First-principles data

With PBE+D3(BJ), we obtain for a sheet of Sb2Se3 (Pnma) (2 layers) a hole effective mass m$_{h}$* harmonically averaged over directions of 0.800 m0.
With PBE+D3(BJ), we obtain for InGaAl2As2Sb2 (Fmm2, No. 42) (remark: doubtful: the gap is so narrow that the bands may be inverted) a hole effective mass m$_{h}$* harmonically averaged over directions of 0.084 m0.
With vdW-DF-C09, we obtain for MgSn$_{3}$O$_{4}$ (I4mm) (remark: doubtful) a hole effective mass m$_{h}$* harmonically averaged over directions of 2.263 m0.
With DFT-PBEsol, we obtain for Hf2GeSi3N8 (Cm) (remark: doubtful) a hole effective mass m$_{h}$* harmonically averaged over directions of 0.836 m0.
Calculations on a sheet of HfSSe (P21/m) (1 layer) with PBE+D3(BJ) yield a hole effective mass m$_{h}$* harmonically averaged over directions of 0.208 m0.
With DFT-PBEsol, we obtain for La$_{4}$N$_{3}$H$_{3}$ (P2/m) (remark: doubtful) a hole effective mass m$_{h}$* harmonically averaged over directions of 1.230 m0.
With rVV10, we obtain for PbZnO$_{2}$ (P4mm) (remark: doubtful) a hole effective mass m$_{h}$* harmonically averaged over directions of 0.873 m0.
With PBE+D3(BJ), we obtain for AgInGe2O6 (R-3) (remark: doubtful) a hole effective mass m$_{h}$* harmonically averaged over directions of 2.527 m0.
Calculations on zirconium germanate (Cmmm) with DFT-r2SCAN yield a hole effective mass m$_{h}$* harmonically averaged over directions of 1.712 m0, a Hill-averaged shear modulus G$_{H}$ of 115.3 GPa and a modulus of elasticity (Hill average) of 296.3 GPa.
Calculations on a two-dimensional crystal of ordered HfS$_{0.75}$Se$_{1.25}$ (Cm) (1 layer thick) with optB88-vdW yield a hole effective mass m$_{h}$* harmonically averaged over directions of 0.189 m0.
Calculations on rock-salt magnesium selenide with DFT-PBEsol yield a hole effective mass m$_{h}$* harmonically averaged over directions of 0.341 m0, a Hill-averaged shear modulus G$_{H}$ of 44.58 GPa, a modulus of elasticity (Hill average) of 109.0 GPa, a C$_{11}$ of 127.9 GPa, a C$_{12}$ of 34.36 GPa and a C$_{44}$ of 43.18 GPa.
With DFT-PBEsol, we obtain for RbGeBrI2 (Cm) a hole effective mass m$_{h}$* harmonically averaged over directions of 0.044 m0.